First-principles data

[AM05] (110) cubic InCu2Mn surface in No. 225, 6.5 Å slab: net spin moment = 0.96 μB/atom
[PET-OMat-S (machine-learned potential)] full-Heusler GaCo2Hf, neutral Co-on-Hf antisite (Co_{Hf}), 32-atom supercell, referenced to the pure elements: defect formation enthalpy ΔHf = 2.03 eV
[DFT (PBEsol)] (001) monazite-type SrSeO4 surface, 3.5 Å slab: specific surface energy = 0.35 J/m2
[WC] BaAlSiF in P4/nmm: theoretical highest occupied to lowest unoccupied eigenvalue gap = 0.000 eV
[MACE-MPA-0 (machine-learned potential)] (001) tetragonal In2Zr surface in No. 141, 20.3 Å slab: specific surface energy = 1.03 J/m2
[DFT (LDA)] monoclinic BiIn2LaSe4 in No. 10, neutral missing In atom (v_{In}) (site 2 of 2), 32-atom supercell, referenced to the pure elements (remark: doubtful: it includes the strain energy of another functional's geometry): defect formation enthalpy ΔHf = 0.81 eV
[PET-OMat-S (machine-learned potential)] orthorhombic Sc3As2Se in No. 71: polycrystalline shear modulus in the Voigt-Reuss-Hill approximation = 52.61 GPa, VRH-averaged elastic modulus E = 130.5 GPa, Poisson's ratio (Voigt–Reuss–Hill average) = 0.240, isotropic aggregate VP = 5.616 km/s, transverse elastic wave velocity in the polycrystal = 3.285 km/s, ΘD (elastic) = 395.3 K
[vdW-DF3-opt2] Hf2AlC MAX phase in P63/mmc, (11-20) surface, 8.1 Å film: near-Fermi-level density of states (DOS, window half-width ≈ 0.2 eV) = 0.732 states/eV per atom
[r²SCAN+D3(BJ)] Ti3Si4C7 in R3m, Al substituting for Si (site 4 of 4), 25% Al: theoretical widest DOS gap near the Fermi level EF = 0.236 eV, theoretical highest occupied to lowest unoccupied eigenvalue gap = 0.000 eV
[DFT (r2SCAN)] hexagonal W5VN6 in No. 187, O replacing N (O_{N}) (site 1 of 3), 1 out of 24: a-axis length = 2.836 Å, unit-cell edge length c = 17.23 Å, mean distance between the dopant and its 6 nearest neighbours = 2.315 Å, relative variation of the volume per atom = 0.747 %
[MACE-MPA-0 (machine-learned potential)] Ag3VSe4 in P-43m, neutral Ag interstitial, 32-atom cell, from the pure elements: defect formation enthalpy ΔHf = 0.35 eV
[N12] hexagonal GaNbTiC in No. 187: near-Fermi-level density of states (DOS, window half-width ≈ 0.4 eV) = 0.345 states/eV per atom
[DFT (r2SCAN)] Cu3AsSe4 in I-42m, N substituting for Se, 1 in 16: near-Fermi-level density of states (DOS, window half-width ≈ 0.4 eV) = 0.373 states/eV per atom
[r²SCAN+SOC] gray tin (Sn): near-Fermi-level density of states (DOS, window half-width ≈ 0.4 eV) = 0.063 states/eV per atom
[AM05] (100) tetragonal FeLaGe3 surface in No. 107, 6.5 Å slab: near-Fermi-level density of states (DOS, window half-width ≈ 0.2 eV) = 0.821 states/eV per atom, spin polarization P close to the Fermi level = -53.40 %, maximum site-projected spin moment = 2.172 μB
[mBEEF] (10-10) hexagonal Al3CuNb2 surface in No. 194, 8.8 Å slab: near-Fermi-level density of states (DOS, window half-width ≈ 0.2 eV) = 0.576 states/eV per atom